DFT results

| crystal | case | theory | mean Bader charge of La [e] | mean Bader charge of Zr [e] | mean Bader charge of O [e] |
|---|---|---|---|---|---|
| tetragonal P42/nmc ZrO<sub>2</sub> containing 6.25 La atoms per 100 cation sites and 1.56 compensating vacancies per 100 O sites (dopants successively filling adjacent cation sheets normal to the polar phase's [010] direction) | unstrained Zr<sub>30</sub>La<sub>2</sub>O<sub>63</sub> supercell | r2SCAN+rVV10 | 2.15 | 2.69 | -1.35 |